wurtzite AlN in P63mc, Ga on Al's site next to interstitial N, charge +1, spin 1, about Cs symmetry; r2SCAN on HSE06 geometries (remark: such values missed their lab check; not corrected for spin contamination; values under 150 MHz may be the supercell's); DSS 19104 MHz; magnitude of the spin-spin contribution to the fine-structure parameter E 55 MHz
α-Al2O3 in R-3c, Ga on Al's site next to Zn on Al's site, charge +1, spin 1, about C1 symmetry, nucleus: Zn with 6 O at 1.92 to 2.23 Å, part of the defect, 2.23 Å from the atom with the most spin; HSE06 (remark: HSE06, which gave the structure, may spread the hole too far; the isotropic part lacks core polarization); ⁶⁷Zn HFC tensor eigenvalue of least magnitude -51.8 MHz; intermediate-magnitude principal value of the ⁶⁷Zn hyperfine tensor -52.9 MHz; largest-magnitude principal value of the ⁶⁷Zn hyperfine tensor -67.8 MHz
elemental ruthenium in P63/mmc, freestanding (10-10) thin film (t = 1.17 nm), 10 atomic layers, both faces Ru-terminated and cut 0.78 Å above the next layer, with 8.7 H atoms/nm² adsorbed in an ordered layer on the top face; r²SCAN (remark: magnetic here, unlike the bulk, perhaps spuriously; functionals differ widely on its moments); max. site magnetic moment 0.46 μB; lowest signed atom-resolved magnetic moment (positive along the largest moment) -0.23 μB; summed site magnetic moments Σm_i per 11-atom cell 0.09 μB
aqueous cleavage of the Si-Si bond of SiH(OSiH3)(SiH3)-SiH3 (a cluster model of silicon's native oxide) by OH⁻ with N(CH3)4⁺, 3 further explicit waters, etchant at 1 mol/L, its parts already together, associative path; PBE0-D3(BJ)/SMD//B3LYP-D4 (remark: this method missed its lab check; in ωB97M-V/SMD it lies below a neighboring minimum, so is no barrier from that side); ΔG at 25 °C from the separated reactants to the first transition state (Si–O bond formation with hydrogen transfer) 27.5 kJ/mol; relative Gibbs energy of the third transition state (hydrogen transfer, 25 °C, separated reactants = 0) -2.8 kJ/mol
the reaction Ta(N(CH3)2)5(NH2)* + H* → Ta(N(CH3)2)4(NH2)* + HN(CH3)2* on N-terminated ε-TaN(10-11); RPBE//rev-vdW-DF2 (remark: this method puts whole depositions too far uphill); ΔEr (each adsorbed species calculated separately) -2.08 eV
amorphous In-Ga-Zn oxide (In:Ga:Zn = 3:2:1), O atom (bonded to 3 In; 3.47 Å from the defect) at interstitial H (charge -1; as a hydroxyl; nearest metals Ga at 2.3 Å, Ga at 2.5 Å, In at 2.6 Å, In at 3.1 Å and In at 3.2 Å); r²SCAN (remark: not checked against measurements; a learned potential made the glass; metals trap two of the electrons, and in HSE06 such forms are almost never as stable as charge +1; includes a lasting rearrangement of the glass; without the cell's charged background, about 0.2 eV higher per unit of positive charge; with the core hole its sign may differ); initial-state contribution to the O 1s binding energy shift from the average over O atoms in the defect-free film -0.27 eV; defect-induced initial-state shift in the O 1s binding energy of the same atom -0.32 eV
m-HfO2(001) (bare, reconstructed), recoil ejection of O from the surface, kick along the outward normal to the O atom, which has 3 O-Hf bonds to the surface and lies 1.59 Å below the highest atom, 1.06 nm² cell at 0 K, one trajectory after a recoil of 12.32 eV; r2SCAN molecular dynamics; potential energy gain after 42.37 fs 9.36 eV; potential energy gain after 53.25 fs 9.91 eV; potential energy gain after 67.79 fs 10.37 eV; potential energy gain after 83.99 fs 10.53 eV
BiSbTe3 in P2/m, interstitial Si, an ordered alloy; DD-RSH-CAM (remark: a lower state may be missing; a further charge may be stable; this method missed its lab check); minimum stable charge q_min 0.00 e
Hf in P63/mmc, Y migration by the vacancy mechanism, on Hf's site, paired with a vacancy of Hf; optB86b-vdW on r2SCAN geometries (remark: the same calculation in r2SCAN missed its lab check on differences between solutes); diffusion activation energy at the equilibrium vacancy concentration 3.13 eV; activation energy of diffusion at a fixed vacancy concentration 0.81 eV
a-In2O3, O atom (bonded to 3 In; 2.86 Å from the defect) at an O vacancy holding two H (charge +2; as one H on metal and a hydroxyl; the missing O was bonded to 4 In; nearest metals In at 2.1 Å, In at 2.1 Å, In at 2.4 Å, In at 2.6 Å and In at 3.5 Å); r²SCAN (remark: such values missed their lab check; a learned potential made the glass); C_Q(¹⁷O) -5.23 MHz; EFG asymmetry parameter η 0.65
SiO2/4H-SiC(1-100) stack, interstitial C (charge 0; 1.0 Å into the amorphous SiO2 from the interface; nearest its centre are C at 0.0 Å, O at 1.1 Å and C at 1.3 Å) in a stack; PBEsol on HSE06 geometries (remark: atoms' shifts narrowly missed their lab check; one small model of the interface; includes a wider rearrangement of the stack; atoms move off their sites); defect-induced initial-state O 1s CLS of a single atom at 1.1 Å from the centre of the defect 2.56 eV; defect-induced initial-state C 1s CLS of a single atom at 1.3 Å from the centre of the defect 0.49 eV; initial-state Si 2p core-electron binding energy shift (ΔCEBE) induced by the defect on one atom lying 2.6 Å from its centre, the lower in value of 2 classes at that radius 0.57 eV; initial-state ΔBE(Si 2p) due to the defect (single atom, higher ΔBE of 2 site types 2.6 Å from defect center) 0.74 eV; defect-induced initial-state O 1s CLS of a single atom at 2.7 Å from the centre of the defect 0.41 eV; defect-induced initial-state O 1s CLS of a single atom at 2.8 Å from the centre of the defect 0.44 eV
ScF3(100) at its fivefold site, ligand transfer F* + Ga(CH3)3 → CH3* + GaF(CH3)2, which hands CH3 to a top Sc atom (originally bonded to 5 F), 1.62 nm² cell; r2SCAN+rVV10; carbon-scandium distance in the transition-state geometry, for the bond that forms 2.26 Å; gallium-fluorine distance in the transition-state geometry, for the bond that forms 2.08 Å; Ga-C separation at the saddle point (bond broken in the reaction) 2.72 Å; ω_imag at the TS, lower bound on its absolute value 85 cm⁻¹
HCl/Si-covered δ-Ni2Si(100) (b < a < c, Ni-terminated, 15.3 Si/nm²), 1.05 nm² cell; optB88-vdW//rev-vdW-DF2 (remark: the same calculation in rev-vdW-DF2 missed its lab check on clean surfaces); adsorption energy (negative values indicate binding) -0.40 eV
reaction HfH(NH2)CpCl* → HfHCpCl* + NH2* on Hf/N-terminated HfN(100); optB88-vdW//rev-vdW-DF2 (remark: this method puts whole depositions too far uphill); ΔEr (each adsorbed species calculated separately) 0.72 eV
gaseous AsMe2, name: dimethylarsenic; binary-encounter-Bethe (BEB) theory on Hartree-Fock orbitals with an ωB97M-V threshold (remark: this method missed its lab check); total electron ionization (EI) cross-section maximum 10.2 Å²
gaseous Al(NMe2), name: (dimethylamido)aluminium; G0W0@ωB97X-D3(BJ)//ωB97X-D3(BJ); EB of occupied level 1 (numbered from the HOMO, degenerate levels grouped) 8.4 eV